According to ωB97X-D3(BJ), the protolysis reaction ScBr$_3$(g) + HN(CH$_3$)$_2$(g) → Sc(N(CH$_3$)$_2$)Br$_2$(g) + HBr(g) has a Sc–Br interatomic distance for the bond that reacts in the first reactant of 2.41 Å, a Mayer bond index for the Sc-Br bond that reacts in the first reactant of 1.12, a net charge on the Sc atom in reactant 1 by Hirshfeld partitioning of 0.59 e, a H–N interatomic distance for the bond undergoing reaction in the second reactant of 1.01 Å and a H–N Mayer bond order in the second reactant (reacting bond) of 0.98.